Calculated properties

HCOOH adsorbed on amorphous Al2O3 with 7.2 F per nm², coverage 0.90 per nm², intact by rev-vdW-DF2//r²SCAN+rVV10 (remark: not checked against measurements; one small patch, and a learned potential made the glass; the surface is metastable, as it has a lower form) → adsorption energy (negative if bound) -1.59 eV
BuPO3H2 adsorbed on amorphous SiO2 with 4.1 Si-CH3 per nm², non-dissociative adsorption, θ = 0.69 nm⁻² by ωB97M-V//r²SCAN+rVV10 (remark: not checked against measurements; one small patch, and a learned potential made the glass) → adsorption energy (negative if bound) -1.00 eV
pyridine adsorbed on Si(100)-(2×1), with one F on each dimer atom, coverage 0.85 per nm², intact by rev-vdW-DF2//r²SCAN+rVV10 (remark: not checked against measurements; at best metastable, as a reacted form is lower in r2SCAN+rVV10) → adsorption energy (negative if bound) -0.61 eV
acetic acid adsorbed on hydroxylated monoclinic HfO2(-111), with 2.3 terminal OH and 2.3 bridging OH per nm², non-dissociative adsorption, θ = 0.76 nm⁻² by RPA+rSE@PBEsol//r²SCAN+rVV10 (remark: not checked against measurements; at best metastable, as a reacted form is lower in r2SCAN+rVV10) → adsorption energy (negative if bound) -1.60 eV